First-principles data

Task: estimate the PET-OMAD-S (machine-learned potential) result for a substitutional Ag impurity at the Cu site in Cu$_{2}$Sc [I4/mmm, #139] (1 in 18).
Answer: energy of substitution 0.08 eV

Task: estimate the HSE06@PBE result for the (100) surface of CsInSe3 [P21/c] (8.0 Å film).
Answer: ionisation energy 5.32 eV

Q: What does r²SCAN+rVV10 give for ordered PdSn$_{0.5}$Ge$_{0.5}$ (100) [Pmn2$_{1}$, #31] (3.6 Å film) (remark: doubtful)?
A: The mean density of states in a window of roughly ±0.2 eV centred on E$_{F}$ is 0.740 states/eV per atom.

Task: estimate the DFT-PBE result for N$_{3}$NbZr$_{2}$ (010) [Immm, #71] (6.8 Å film) (remark: doubtful).
Answer: mean density of states in a window of roughly ±0.2 eV centred on E$_{F}$ 0.344 states/eV per atom

Q: What does DFT-HSE06 give for a slab model of the (110) surface of ordered InTe$_{0.5}$Se$_{0.5}$ (about 9 Å thick ({100} on the underlying cubic axes)) (remark: doubtful: this k-mesh is coarse for a metal)?
A: The work function Φ is 4.28 eV.

Q: What does DFT-HSE06 give for a neutral As-on-Al antisite in K4Na2Al2As3P [P1] (24-atom cell)?
A: The theoretical widest gap in the density of states around E$_{F}$ is 1.145 eV and the theoretical electronic gap between occupied and empty levels is 1.145 eV.

Q: What does DFT-PBEsol give for the (110) surface of NaLaS2 [I41/amd] (6.1 Å film)?
A: The surface energy is 0.87 J m⁻².

Q: What does DFT (LDA) give for zircon-type hafnium silicate (110) (9.3 Å film)?
A: The surface energy is 1.78 J m⁻².

Task: estimate the DFT-PBE result for a substitutional Sb impurity at the Ir site in rutile iridium oxide (1 in 8).
Answer: length of lattice vector a 4.574 Å, length of lattice vector c 3.196 Å, average distance from the dopant site to its 6 nearest neighbors 2.025 Å and volume change per atom 1.694 %

Q: What does DFT (LDA) give for a neutral missing Hf atom in AlC$_{4}$Hf$_{2}$Ti [Pmmm, #47] (32-atom cell, from the pure elements)?
A: The formation energy E$_{f}$ is 9.34 eV.

Q: What does revPBE give for ordered Ga$_{0.25}$In$_{0.75}$N [Cm, #8]?
A: The theoretical bandgap energy is 0.00 eV.

Task: estimate the DFT-r2SCAN result for the (010) face of thorutite (thorium titanate) (3.8 Å film).
Answer: electron affinity 3.44 eV